DFT results

Compound  Space group  Case  Functional  Remark  Result
adsorbate-free Cu (100) facet  -  N atom (bonded to 2 H and C, and to Cu of the surface) of intact adsorbed aniline, adsorbate coverage of 0.99 per nm²  PBEsol ΔSCF on r2SCAN+rVV10 geometries  not checked against measurements  core-level N 1s binding-energy shift (relative to N bonded to 2 H and C in gaseous aniline, after adding the adsorbate-free surface's work function) -0.13 eV
decomposition of adsorbed SiICH3 to adsorbed CH3 and adsorbed SiI on Si/Ti-terminated Ti5Si3(0001)  -  -  harmonic transition-state theory on rev-vdW-DF2  this method missed its lab check on barriers; the program warned about an electronic state; the saddle has no imaginary mode on a rigid slab  log10 kf(200 °C) in s⁻¹ 1.0; log10 kf(300 °C) in s⁻¹ 3.2; log10 kf(400 °C) in s⁻¹ 4.8; log10 of the reverse rate coefficient in s⁻¹ per surface site at 300 °C, for unit coverages of the reacting species 0.5
a-Si:H with 10 at.% H (H12Si108 model)  -  reaction Si-Si + H2S → Si-SH + H-Si of one molecule with one Si-Si bond, single site chosen for low TS energy: bond length 2.35 Å, attacked Si bound to 4 Si, leaving Si bound to 4 Si at 99°, 104° and 119° to the reacting bond  r2SCAN+rVV10  barely checked against measurements; a learned potential made the glass; probably about 0.2 eV too low, to judge by coupled cluster on molecules; the highest of 2 saddles  E_act with respect to the molecule's most favorable state next to the bond 0.76 eV
amorphous ternary oxide containing indium and gallium in a mole ratio of 1 to 2  -  O atom (bonded to 2 In and 2 Ga; 3.14 Å from the defect) at an O vacancy (charge +2; the missing O was bonded to 2 In and 2 Ga; nearest metals Ga at 2.3 Å, In at 2.4 Å, Ga at 2.4 Å, In at 2.4 Å and Ga at 3.3 Å)  r²SCAN  such values missed their lab check; a learned potential made the glass  ¹⁷O quadrupolar coupling constant C_Q -2.60 MHz; electric field gradient asymmetry parameter 0.48
NiAl(110) with 4.3 Br per nm² on its terrace  -  etch step *NiBr + *Br → NiBr2(g) (the Ni is an adatom, and takes Br from the terrace), 0.92 nm² cell  transition-state theory on RPBE//r2SCAN+rVV10  not checked against measurements; a structure isn't fully relaxed; the products lie above the transition state  log10 of the rate constant of the barrier-crossing step at 25 °C, with k in s⁻¹ 10.3; log10 of the rate constant of the barrier-crossing step at 250 °C, with k in s⁻¹ 11.2; log10 of the rate constant of the barrier-crossing step at 600 °C, with k in s⁻¹ 11.7
alpha-aluminum(III) oxide  R-3c  zinc-on-aluminum substitution next to a nitrogen-on-oxygen substitution, lowest-energy configuration for each charge state  r²SCAN  the pair may not be bound; not checked against measurements  lowest principal value of the elastic dipole tensor for q = -2, EF = E_VBM (positive = expansive) 3.5 eV; intermediate principal value of the force dipole tensor (elastic dipole, positive for dilation of the crystal) in the -2 charge state, EF at the valence band top 22.0 eV; largest principal value of the elastic dipole tensor in charge state -2 with the Fermi level at the VBM (positive for lattice expansion) 23.5 eV
TaSi2  P6222  free-standing 0.37 nm thick (10-10) film, 5 atomic layers, both faces Si-terminated and cut 0.66 Å above the next Si layer, 300 K, current along [0001]  r²SCAN  not checked against measurements  ballistic electrical conductance per unit transverse length 2.00 G₀/nm; area-normalized ballistic conductance 0.421 ×10¹⁵ S/m²; ballistic G/A as a fraction of the bulk value 1.26; conductivity normalised by its bulk value at the same constant τ 1.24
magnesium aluminium oxide spinel  Fd-3m  rhodium-on-magnesium substitution  HSE  a further charge may be stable  maximum stable charge state 3 e; minimum stable charge q_min -3 e
parallel heterobilayer of CdCl2 on SnSe2 with AbC BcA stacking  -  site letters run upward, cations lowercase and anions uppercase, layers constrained to equal in-plane lattice constants  r2SCAN+rVV10  not checked against measurements  valence band maximum at 0.25 of the way from Γ to M relative to the upper vacuum level -6.287 eV; layer 1 contribution to the VBM (layers counted from the bottom) 100 %; layer 2 contribution to the VBM (layers counted from the bottom) 0.00 %; CBM energy at the M point referenced to the top-surface vacuum level -5.202 eV; CBM weight on layer 1 from the bottom 99 %; CBM weight on layer 2 from the bottom 1 %
β-Si3N4(0001) with NH2 and NH coverages of 6.0 and 6.0 nm⁻²  -  band of the skeletal bend at CH bonded to two C and Ru (mixed with the antisymmetric Ru-C stretch of CH bonded to two C and Ru; one mode per cell) at the reacting site after the step N-H* + Ru(EtCp)(dmpd) → N-Ru(EtCp)* + Hdmpd (dmpd = 2,4-dimethylpentadienyl), slab model with a cell area of 1.5 nm²  rev-vdW-DF2  not checked against measurements; the product may have lower forms  IIR per cell (E ⊥ surface) 1.0 km/mol
acid hydrolysis by H3O⁺ of the Si–H bond of the silicon model cluster Si(SiH3)(OH)2–H in water  -  1 M etchant, +3 explicit H2O, direct reaction, no adduct formed  r2SCAN-D4/SMD//B3LYP-D4  this method missed its lab check; the change with temperature is unreliable; probably too high, as the hydronium must stay beside the bond  log10 of the pseudo-first-order Eyring rate constant per bond in s⁻¹ at 80 °C and 1 mol/L etchant -2.2; log10 of the pseudo-first-order Eyring rate constant per bond in s⁻¹ at 160 °C and 1 mol/L etchant -1.2
HfSiO4  I41/amd  Si on Hf's site, net spin 0 μB at charge 0 and 1 μB at charge -1  r²SCAN  this method missed its lab check  acceptor level (0/-1) above Ev 4.32 eV; acceptor level (0/-1) below Ec 1.67 eV